Calculated properties

Formula, Space group, System, Functional, Remark, Result
BaPd2SnSb, P4/nmm, "(1 0 0) facet, 7.0-Å-thick slab", r2SCAN+SOC, -, DOS near E_F (about ±0.2 eV) 0.625 states/eV per atom
Mg3PdIn, -, "(001)-oriented film, ~9 Å thick, indexed on the ordered crystal's axes, outermost In replaced by Al", r2SCAN, doubtful, DOS near E_F (about ±0.2 eV) 0.523 states/eV per atom
MgZnGa, P-6m2, "(11-20) facet, 13.0-Å-thick slab", r2SCAN+D3(BJ), -, DOS near E_F (about ±0.2 eV) 0.361 states/eV per atom
Pt3Ge2Si2, C2/m, "(0 0 1) facet, 14.9-Å-thick slab", HLE17, -, DOS near E_F (about ±0.2 eV) 0.400 states/eV per atom
AuIn2Sn2Sb, R-3m, "(11-20) facet, 5.4-Å-thick slab", HSE06, doubtful, DOS near E_F (about ±0.2 eV) 0.493 states/eV per atom
hexagonal close-packed Sn, -, "(0001) facet, 5.3-Å-thick slab", PBEsol, -, DOS near E_F (about ±0.2 eV) 0.397 states/eV per atom
Co3Ni, Pmmn, -, PBEsol+SOC, -, DOS near E_F (about ±0.2 eV) 0.719 states/eV per atom; largest single-site spin moment (m_max) 1.625 μB; max. abs. orbital moment on a single atom 0.069 μB
UCu2Ge2, I4/mmm, "(1 0 0) facet, 7.9-Å-thick slab", optB86b-vdW, -, DOS near E_F (about ±0.2 eV) 1.763 states/eV per atom; spin polarisation near the Fermi level 28.62 %; largest single-site spin moment (m_max) 2.631 μB
Mg2NiAg, Fm-3m, "(1 1 0) facet, 8.9-Å-thick slab", LDA, -, DOS near E_F (about ±0.2 eV) 0.445 states/eV per atom
Fe2Co2Ni, I4mm, "(100) surface, 4.9 Å film", r2SCAN, -, DOS near E_F (about ±0.2 eV) 0.910 states/eV per atom; spin polarisation near the Fermi level -67.76 %; largest single-site spin moment (m_max) 3.123 μB
Sc4WRu5, P4/mmm, "(1 1 0) facet, 4.4-Å-thick slab", r2SCAN, doubtful, DOS near E_F (about ±0.2 eV) 0.608 states/eV per atom
Ti3Cu2, I4/mmm, "(110) surface, 4.3 Å film", BEEF-vdW, -, DOS near E_F (about ±0.2 eV) 1.026 states/eV per atom
WCuAl, P3112, "(11-20) facet, 8.8-Å-thick slab", r2SCAN+SOC, -, DOS near E_F (about ±0.2 eV) 0.679 states/eV per atom
LaCuGa, P-62m, "(10-10) facet, 12.2-Å-thick slab", PBEsol, -, DOS near E_F (about ±0.2 eV) 0.738 states/eV per atom
LaCu2P2, I4/mmm, -, EV93, -, DOS near E_F (about ±0.2 eV) 0.336 states/eV per atom
YAu2Al2, I4/mmm, "(1 0 0) facet, 8.2-Å-thick slab", PBEsol, doubtful, DOS near E_F (about ±0.2 eV) 0.571 states/eV per atom
Ni8Ga2Sb, C2/m, "(0 0 1) facet, 16.4-Å-thick slab", HSE06, -, DOS near E_F (about ±0.2 eV) 0.462 states/eV per atom
Ir5Al6, Immm, "(0 0 1) facet, 6.3-Å-thick slab", r2SCAN, -, DOS near E_F (about ±0.2 eV) 0.343 states/eV per atom
Y3Au2Ge4, C2/m, -, r2SCAN-L, -, DOS near E_F (about ±0.2 eV) 0.394 states/eV per atom
ZrBi, P4/nmm, "(0 0 1) facet, 12.5-Å-thick slab", LDA, -, DOS near E_F (about ±0.2 eV) 0.640 states/eV per atom
ZrTa2Si2, P4/mbm, "(1 0 0) facet, 10.3-Å-thick slab", PBEsol, -, DOS near E_F (about ±0.2 eV) 0.727 states/eV per atom
MgYAl, P63/mmc, "(10-10) surface, 8.7 Å film", PBEsol, -, DOS near E_F (about ±0.2 eV) 1.019 states/eV per atom
WNi3, P63/mmc, "(0001) surface, 6.3 Å film", LDA, -, DOS near E_F (about ±0.2 eV) 0.722 states/eV per atom
TaNbInC, P-6m2, "(11-20) facet, 4.7-Å-thick slab", HSE06, -, DOS near E_F (about ±0.2 eV) 0.365 states/eV per atom